DFT results

Within transition-state theory on ωB97M-V//PBE0-D3(BJ), the gas-phase reaction MoHCl3(thf)2 → MoCl2(thf)2 + HCl (thf: tetrahydrofuran) (remark: not checked against measurements; the products need a change of spin) is found to have a log10 of the first-order rate coefficient at the high-pressure limit, in s⁻¹, at 200 °C of -5.3, a log10 of the first-order rate coefficient at the high-pressure limit, in s⁻¹, at 300 °C of -1.9 and a log10 of the first-order rate coefficient at the high-pressure limit, in s⁻¹, at 400 °C of 0.4.

Within HISS, O interstitial in low-density amorphous InGaZnO$_{4}$ (4.75 g/cm³) (at a site where it rests at charge 0 as a peroxide ion, with O bonded to Ga at 1.84 Å, and O bonded to Zn at 1.90 Å, In at 2.18 Å) (remark: a learned potential made the glass; not checked against measurements, and a related check on crystals missed; a single hole may be bound too weakly; one site in one model) is found to have an effective correlation energy U_eff of -0.85 eV.

oxygen-deficient m-ZrO$_{2}$, S.G. P21/c, 4.69% of the oxygen sublattice vacant without charge compensation (stress-free, Zr32O61 cell) was studied in r²SCAN+rVV10 (remark: not checked against measurements), where its direction-averaged clamped-strain static permittivity equals 20.2, its direction-averaged optical permittivity equals 5.78, its lowest principal clamped static permittivity ε^S equals 16.3, its intermediate principal value of the clamped static dielectric tensor equals 21.3 and its maximum principal value of the clamped static dielectric tensor (constant strain) equals 23.0.

Within r²SCAN on r²SCAN+rVV10 geometries, a surface Ru atom (bonded to H and 9 Ru; 1.2 Å below the adsorbate-free surface's top heavy atom; one of 2 alike) beside intact adsorbed Ta(NMe2)5 on (0001) face of ruthenium with 25% of its hcp hollows filled by oxygen in a 2×2 superstructure (coverage 0.99 per nm²) is found to have an initial-state Bader charge of Ru (no core hole) of 0.01 e and a Bader charge on Ru in the core-hole state, including the charge of the hole of -0.27 e.

the reactant complex of the gas-phase ligand exchange Ti(CH3)2Cp2 + AlH3 → TiH(CH3)Cp2 + AlH2(CH3) (singlet) was studied in ωB97M-V//ωB97X-D3(BJ) (remark: not checked against measurements), where its enthalpy minus the summed enthalpies of the isolated reactants, all at 298 K equals -48.1 kJ mol⁻¹.

Within LC-ωPBE-D3(BJ)/SMD//B3LYP-D4, the aqueous cleavage of the Y-O bond of Y(OH)2(H2O)-OY(OH)2(H2O) (a cluster model of Y2O3) by HF with H3O⁺ (3 further explicit waters, etchant at 1 mol/L, its parts already together, a path on which the metal first binds the new group) (remark: this method missed its lab check; in ωB97M-V/SMD it lies below a neighboring minimum, so is no barrier from that side; includes the metal's uptake of water; the metal may hold too few waters; forms with a further bridge, which can be much lower, were left out) is found to have a free energy of the third transition state (Y-O bond breaking) with respect to the isolated reactants at 25 °C of -151.2 kJ mol⁻¹.

Within r²SCAN+rVV10, wurtzite AlN with Fe on 16.7% of the cation sites (stress-free, one quasi-random Al40Fe8N48 cell) (remark: an electronic state is unsure) is found to have a CN_eff(Al) of 4.0, a mean bond distance of Al to its bonded neighbours of 1.891 angstrom, a CN_eff(Fe) of 4.0, a mean bond distance of Fe to its bonded neighbours of 1.964 angstrom, a CN_eff(N) of 4.0 and a mean bond distance of N to its bonded neighbours of 1.901 angstrom.

The reaction [C6H5N]H* + Mo(NtBu)2(NMe2)2 → [C6H5N]Mo(NtBu)2(NMe2)* + HNMe2 (Mo(NtBu)2(NMe2)2 = bis(tert-butylimido)bis(dimethylamido)molybdenum) at a full inhibitor layer of aniline (bound by aniline → C6H6N* + ½ H2; 2.0 per nm²) on bare W(110) surface (1.48 nm² cell, gas at 10 Pa) was studied in transition-state theory on rev-vdW-DF2//r²SCAN+rVV10 (remark: not checked against measurements; from a constrained structure, not a true saddle; with estimated vibrations), where its log10 of the site-normalized net reaction rate in s⁻¹ at 150 °C, with competing channels neglected equals 1.2, its log10 of the site-normalized net reaction rate in s⁻¹ at 250 °C, with competing channels neglected equals -0.3 and its log10 of the site-normalized net reaction rate in s⁻¹ at 350 °C, with competing channels neglected equals -1.3.

Pivalic acid adsorbed on amorphous SiO2 with 4.1 OH per nm² (1.45 nm² cell) was studied in rev-vdW-DF2//r²SCAN+rVV10 (remark: not checked against measurements; one patch of a glass that a learned potential made; the slab has a lower form), where its energy change on adsorption of the intact molecule (negative if bound) equals -1.24 eV.

Within HSE06 on r²SCAN+rVV10 geometries, layered hexagonal (held flat) Zn0.67Mg0.33O with uncompensated vacancies on 2.08% of the O sites (stress-free, one quasi-random Zn32Mg16O47 cell) (remark: this method missed its lab check) is found to have a computed energy band gap (counting any defect levels) of 2.39 eV.

An In atom (neighbours O at 2.07, 2.14, 2.19, 2.23, 2.25 and 2.51 Å; nearest metal Ga at 2.98 Å; 4.07 Å from the defect) at an O vacancy (charge +1; the missing O was bonded to 1 In and 2 Ga; nearest metals Ga at 1.7 Å, Ga at 2.0 Å, In at 2.3 Å, In at 3.5 Å and In at 3.5 Å) in amorphous indium-gallium oxide (1:1 In:Ga) was studied in r²SCAN (remark: not checked against measurements; a learned potential made the glass; this method's Ga and In couplings were 30 to 70% too small in two measured radicals; the isotropic part lacks core polarization; this form is never the stable one in HSE06), where its isotropic hyperfine parameter a for In-115 equals 122 MHz, its smallest-magnitude principal value of the ¹¹⁵In hyperfine tensor equals 119 MHz, its ¹¹⁵In HFCC (intermediate-magnitude principal component) equals 119 MHz and its largest-magnitude eigenvalue of the In-115 hyperfine matrix equals 129 MHz.

An O atom (bonded to 3 Ga at 1.84 to 1.94 Å) (the highest in coupling of 3 such) in amorphous Ga-Zn oxide (Ga:Zn = 5:1) (defect-free, quenched sample 1) was studied in HSE06 on r²SCAN geometries (remark: such values missed their lab check; a learned potential made the glass), where its ¹⁷O QCC (C_Q) equals 6.89 MHz.